Relaxed structures from a DFT study of CO adsorbed on Si-terminated PtSi(011) (axes b < a < c) precovered with 5.1 Cl per nm²

They can include metastable forms and reference structures, such as a clean host or a free molecule. Learned potentials proposed many of the starting structures, and made any amorphous part.

A slab (CCl8OPt48Si48), relaxed in rev-vdW-DF2 with the first 48 atoms held:
106
Lattice="13.2958 0 0 -5.9615 11.8844 0 0 0 25" pbc="T T F"
Si 6.135 1.099 6
Si 12.101 1.52 6
Si 1.321 4.07 6
Si 7.286 4.491 6
Si -3.494 7.041 6
Si 2.472 7.462 6
Si 4.988 10.012 6
Si -2.342 10.433 6
Pt 3.877 0.831 6.859
Pt 8.06 2.352 6.859
Pt -0.938 3.802 6.859
Pt 3.245 5.323 6.859
Pt 7.544 6.773 6.859
Pt -1.569 8.294 6.859
Pt 2.729 9.744 6.859
Pt 6.912 11.265 6.859
Pt 10.164 0.376 7.21
Pt 1.167 1.826 7.21
Pt 5.35 3.347 7.21
Pt 9.648 4.797 7.21
Pt 0.535 6.318 7.21
Pt 4.834 7.768 7.21
Pt -4.279 9.289 7.21
Pt 0.019 10.739 7.21
Si 7.906 0.108 8.069
Si 10.422 2.658 8.069
Si 3.091 3.079 8.069
Si 5.607 5.629 8.069
Si -1.723 6.051 8.069
Si 0.793 8.601 8.069
Si 6.758 9.022 8.069
Si -4.021 11.572 8.069
Si 4.608 0.151 9.099
Si 7.124 2.701 9.099
Si -0.206 3.122 9.099
Si 2.31 5.672 9.099
Si 8.275 6.093 9.099
Si -2.505 8.643 9.099
Si 3.461 9.065 9.099
Si 5.977 11.615 9.099
Pt 0.567 0.984 9.958
Pt 4.866 2.433 9.958
Pt 9.049 3.955 9.958
Pt 0.051 5.405 9.958
Pt 4.234 6.926 9.958
Pt 8.533 8.376 9.958
Pt -0.58 9.897 9.958
Pt 3.719 11.347 9.958
Pt 6.947 0.465 10.271
Pt 11.182 1.954 10.271
Pt 2.127 3.446 10.275
Pt 6.336 4.935 10.275
Pt -2.685 6.407 10.258
Pt 1.556 7.894 10.265
Pt 5.794 9.385 10.278
Pt -3.264 10.868 10.256
Si 2.869 1.294 11.061
Si 8.945 1.64 11.08
Si -1.952 4.26 11.085
Si 6.519 7.237 11.073
Si -0.689 7.586 11.07
Si 1.713 10.203 11.082
Si 7.792 10.559 11.077
Si 4.081 4.638 11.208
Si -0.436 1.207 12.289
Si 5.572 1.609 12.252
Si 8.049 4.156 12.267
Si 0.744 4.57 12.277
Si 3.246 7.142 12.308
Si 9.214 7.578 12.266
Si -1.567 10.113 12.28
Si 4.399 10.527 12.29
Pt 1.584 2.383 13.029
Pt 5.716 3.925 13.047
Pt 10.031 5.358 13.032
Pt 0.89 6.884 13.022
Pt -3.916 9.886 13.04
Pt 3.605 0.402 13.148
Pt 10.525 0.949 13.076
Pt 7.293 6.349 13.141
Pt 5.24 8.317 13.083
Pt 0.421 11.294 13.067
Pt 7.862 1.879 13.177
Pt -1.22 3.382 13.178
Pt -1.791 7.834 13.156
Pt 2.446 9.322 13.172
Pt 6.705 10.808 13.179
Pt 3.071 4.898 13.542
Si 1.329 0.151 14.1
Si 3.921 2.623 14.092
Si 9.804 3.125 14.113
Si -1.041 5.684 14.091
Si 7.516 8.658 14.102
Si 0.17 9.056 14.103
Si 2.677 11.613 14.123
Si 5.131 6.122 14.211
C 2.396 5.055 15.371
Cl 0.961 0.375 16.12
Cl 4.257 2.333 16.113
Cl 9.361 3.331 16.119
Cl 7.962 8.428 16.103
Cl -0.216 9.252 16.122
Cl 3.021 11.351 16.141
Cl -0.951 5.553 16.15
Cl 5.116 6.345 16.271
O 2.062 5.088 16.462

A slab (CCl8OPt48Si48), relaxed in rev-vdW-DF2 with the first 48 atoms held:
106
Lattice="13.2958 0 0 -5.9615 11.8844 0 0 0 25" pbc="T T F"
Si 6.135 1.099 6
Si 12.101 1.52 6
Si 1.321 4.07 6
Si 7.286 4.491 6
Si -3.494 7.041 6
Si 2.472 7.462 6
Si 4.988 10.012 6
Si -2.342 10.433 6
Pt 3.877 0.831 6.859
Pt 8.06 2.352 6.859
Pt -0.938 3.802 6.859
Pt 3.245 5.323 6.859
Pt 7.544 6.773 6.859
Pt -1.569 8.294 6.859
Pt 2.729 9.744 6.859
Pt 6.912 11.265 6.859
Pt 10.164 0.376 7.21
Pt 1.167 1.826 7.21
Pt 5.35 3.347 7.21
Pt 9.648 4.797 7.21
Pt 0.535 6.318 7.21
Pt 4.834 7.768 7.21
Pt -4.279 9.289 7.21
Pt 0.019 10.739 7.21
Si 7.906 0.108 8.069
Si 10.422 2.658 8.069
Si 3.091 3.079 8.069
Si 5.607 5.629 8.069
Si -1.723 6.051 8.069
Si 0.793 8.601 8.069
Si 6.758 9.022 8.069
Si -4.021 11.572 8.069
Si 4.608 0.151 9.099
Si 7.124 2.701 9.099
Si -0.206 3.122 9.099
Si 2.31 5.672 9.099
Si 8.275 6.093 9.099
Si -2.505 8.643 9.099
Si 3.461 9.065 9.099
Si 5.977 11.615 9.099
Pt 0.567 0.984 9.958
Pt 4.866 2.433 9.958
Pt 9.049 3.955 9.958
Pt 0.051 5.405 9.958
Pt 4.234 6.926 9.958
Pt 8.533 8.376 9.958
Pt -0.58 9.897 9.958
Pt 3.719 11.347 9.958
Pt 6.959 0.448 10.275
Pt 11.179 1.959 10.278
Pt 2.121 3.443 10.271
Pt 6.357 4.929 10.258
Pt -2.692 6.412 10.256
Pt 1.553 7.903 10.274
Pt 5.785 9.387 10.264
Pt -3.273 10.875 10.271
Si 2.843 1.303 11.08
Si 8.934 1.644 11.073
Si -1.963 4.271 11.077
Si 4.109 4.622 11.085
Si 6.517 7.242 11.069
Si -0.703 7.601 11.061
Si 7.778 10.562 11.081
Si 1.742 10.184 11.208
Si -0.472 1.225 12.29
Si 5.493 1.63 12.267
Si 8.031 4.206 12.266
Si 0.701 4.609 12.29
Si 3.177 7.171 12.275
Si 9.169 7.591 12.281
Si -1.634 10.159 12.253
Si 4.354 10.561 12.307
Pt 5.679 3.94 13.032
Pt 10.019 5.39 13.041
Pt 0.847 6.942 13.029
Pt 5.18 8.337 13.019
Pt 0.372 11.327 13.047
Pt 10.471 0.985 13.085
Pt 7.793 1.939 13.142
Pt 1.516 2.406 13.075
Pt -1.83 7.859 13.148
Pt -3.964 9.897 13.068
Pt 3.542 0.442 13.177
Pt -1.254 3.411 13.179
Pt 2.996 4.883 13.178
Pt 7.233 6.368 13.155
Pt 6.661 10.823 13.171
Pt 2.429 9.402 13.541
Si 1.271 0.172 14.122
Si 3.784 2.737 14.113
Si 9.757 3.172 14.102
Si -1.034 5.712 14.1
Si 4.974 6.075 14.09
Si 7.444 8.67 14.102
Si 0.015 9.137 14.09
Si 2.597 11.789 14.214
C 2.866 8.862 15.369
Cl 0.881 0.364 16.14
Cl 4.166 2.433 16.12
Cl 9.354 3.467 16.104
Cl -0.669 5.484 16.12
Cl 7.788 8.415 16.122
Cl -0.397 9.307 16.111
Cl 4.821 6.095 16.15
Cl 2.801 11.875 16.274
O 3.04 8.568 16.457

A slab (CCl8OPt48Si48), relaxed in rev-vdW-DF2 with the first 48 atoms held:
106
Lattice="13.2958 0 0 -5.9615 11.8844 0 0 0 25" pbc="T T F"
Si 6.135 1.099 6
Si 12.101 1.52 6
Si 1.321 4.07 6
Si 7.286 4.491 6
Si -3.494 7.041 6
Si 2.472 7.462 6
Si 4.988 10.012 6
Si -2.342 10.433 6
Pt 3.877 0.831 6.859
Pt 8.06 2.352 6.859
Pt -0.938 3.802 6.859
Pt 3.245 5.323 6.859
Pt 7.544 6.773 6.859
Pt -1.569 8.294 6.859
Pt 2.729 9.744 6.859
Pt 6.912 11.265 6.859
Pt 10.164 0.376 7.21
Pt 1.167 1.826 7.21
Pt 5.35 3.347 7.21
Pt 9.648 4.797 7.21
Pt 0.535 6.318 7.21
Pt 4.834 7.768 7.21
Pt -4.279 9.289 7.21
Pt 0.019 10.739 7.21
Si 7.906 0.108 8.069
Si 10.422 2.658 8.069
Si 3.091 3.079 8.069
Si 5.607 5.629 8.069
Si -1.723 6.051 8.069
Si 0.793 8.601 8.069
Si 6.758 9.022 8.069
Si -4.021 11.572 8.069
Si 4.608 0.151 9.099
Si 7.124 2.701 9.099
Si -0.206 3.122 9.099
Si 2.31 5.672 9.099
Si 8.275 6.093 9.099
Si -2.505 8.643 9.099
Si 3.461 9.065 9.099
Si 5.977 11.615 9.099
Pt 0.567 0.984 9.958
Pt 4.866 2.433 9.958
Pt 9.049 3.955 9.958
Pt 0.051 5.405 9.958
Pt 4.234 6.926 9.958
Pt 8.533 8.376 9.958
Pt -0.58 9.897 9.958
Pt 3.719 11.347 9.958
Pt 6.939 0.469 10.269
Pt 11.177 1.956 10.268
Pt 2.125 3.439 10.268
Pt 6.363 4.927 10.269
Pt -2.69 6.411 10.27
Pt 1.548 7.898 10.268
Pt 5.792 9.382 10.268
Pt -3.266 10.869 10.269
Si 2.852 1.295 11.082
Si 8.934 1.644 11.082
Si -1.964 4.267 11.081
Si 4.121 4.615 11.081
Si 6.519 7.237 11.082
Si -0.695 7.587 11.082
Si 1.704 10.209 11.082
Si 7.787 10.557 11.081
Si -0.452 1.21 12.286
Si 5.525 1.623 12.287
Si 8.03 4.181 12.288
Si 0.711 4.594 12.286
Si 3.214 7.151 12.286
Si 9.193 7.565 12.288
Si -1.6 10.122 12.288
Si 4.376 10.537 12.287
Pt 10.5 0.961 13.068
Pt 1.539 2.389 13.068
Pt 5.687 3.931 13.069
Pt 10.02 5.36 13.072
Pt 0.873 6.903 13.066
Pt 5.204 8.331 13.065
Pt -3.943 9.873 13.07
Pt 0.39 11.302 13.07
Pt 3.571 0.42 13.172
Pt 7.83 1.895 13.173
Pt -1.245 3.391 13.169
Pt 3.017 4.865 13.172
Pt 7.238 6.363 13.173
Pt -1.798 7.836 13.175
Pt 2.423 9.334 13.172
Pt 6.682 10.809 13.17
Si 1.296 0.155 14.114
Si 3.798 2.714 14.115
Si 9.779 3.125 14.118
Si -1.013 5.683 14.111
Si 4.964 6.096 14.115
Si 7.46 8.658 14.112
Si 0.15 9.067 14.117
Si 2.649 11.627 14.115
Cl 0.904 0.35 16.131
Cl 4.146 2.451 16.132
Cl 9.394 3.325 16.133
Cl -0.63 5.397 16.121
Cl 4.571 6.292 16.131
Cl 7.782 8.412 16.136
Cl -0.243 9.254 16.134
Cl 2.999 11.364 16.132
C -3.252 6.672 18.226
O -2.644 7.609 18.426

A slab (Cl8Pt48Si48), relaxed in rev-vdW-DF2 with the first 48 atoms held:
104
Lattice="13.2958 0 0 -5.9615 11.8844 0 0 0 25" pbc="T T F"
Si 6.135 1.099 6
Si 12.101 1.52 6
Si 1.321 4.07 6
Si 7.286 4.491 6
Si -3.494 7.041 6
Si 2.472 7.462 6
Si 4.988 10.012 6
Si -2.342 10.433 6
Pt 3.877 0.831 6.859
Pt 8.06 2.352 6.859
Pt -0.938 3.802 6.859
Pt 3.245 5.323 6.859
Pt 7.544 6.773 6.859
Pt -1.569 8.294 6.859
Pt 2.729 9.744 6.859
Pt 6.912 11.265 6.859
Pt 10.164 0.376 7.21
Pt 1.167 1.826 7.21
Pt 5.35 3.347 7.21
Pt 9.648 4.797 7.21
Pt 0.535 6.318 7.21
Pt 4.834 7.768 7.21
Pt -4.279 9.289 7.21
Pt 0.019 10.739 7.21
Si 7.906 0.108 8.069
Si 10.422 2.658 8.069
Si 3.091 3.079 8.069
Si 5.607 5.629 8.069
Si -1.723 6.051 8.069
Si 0.793 8.601 8.069
Si 6.758 9.022 8.069
Si -4.021 11.572 8.069
Si 4.608 0.151 9.099
Si 7.124 2.701 9.099
Si -0.206 3.122 9.099
Si 2.31 5.672 9.099
Si 8.275 6.093 9.099
Si -2.505 8.643 9.099
Si 3.461 9.065 9.099
Si 5.977 11.615 9.099
Pt 0.567 0.984 9.958
Pt 4.866 2.433 9.958
Pt 9.049 3.955 9.958
Pt 0.051 5.405 9.958
Pt 4.234 6.926 9.958
Pt 8.533 8.376 9.958
Pt -0.58 9.897 9.958
Pt 3.719 11.347 9.958
Pt 6.939 0.469 10.268
Pt 11.177 1.956 10.269
Pt 2.125 3.439 10.268
Pt 6.362 4.927 10.268
Pt -2.69 6.411 10.268
Pt 1.548 7.898 10.269
Pt 5.792 9.382 10.268
Pt -3.266 10.869 10.268
Si 2.852 1.295 11.082
Si 8.934 1.644 11.081
Si -1.963 4.266 11.082
Si 4.12 4.614 11.082
Si 6.519 7.237 11.082
Si -0.694 7.586 11.081
Si 1.704 10.209 11.082
Si 7.787 10.557 11.081
Si -0.452 1.21 12.286
Si 5.525 1.624 12.288
Si 8.029 4.181 12.287
Si 0.71 4.595 12.286
Si 3.215 7.152 12.286
Si 9.192 7.566 12.288
Si -1.6 10.123 12.288
Si 4.377 10.537 12.287
Pt 10.501 0.96 13.068
Pt 1.538 2.389 13.067
Pt 5.686 3.932 13.069
Pt 10.02 5.36 13.068
Pt 0.872 6.902 13.069
Pt 5.205 8.331 13.067
Pt -3.943 9.874 13.068
Pt 0.391 11.302 13.068
Pt 3.57 0.421 13.173
Pt 7.83 1.894 13.172
Pt -1.244 3.392 13.172
Pt 3.015 4.866 13.172
Pt 7.237 6.363 13.173
Pt -1.798 7.836 13.172
Pt 2.424 9.334 13.172
Pt 6.683 10.808 13.171
Si 1.296 0.155 14.114
Si 3.796 2.715 14.115
Si 9.779 3.125 14.114
Si -1.017 5.684 14.115
Si 4.963 6.097 14.114
Si 7.463 8.657 14.115
Si 0.15 9.067 14.114
Si 2.65 11.627 14.115
Cl 0.904 0.35 16.131
Cl 4.146 2.452 16.132
Cl 9.386 3.319 16.131
Cl -0.668 5.421 16.131
Cl 4.57 6.291 16.131
Cl 7.812 8.395 16.132
Cl -0.243 9.263 16.131
Cl 2.999 11.365 16.132
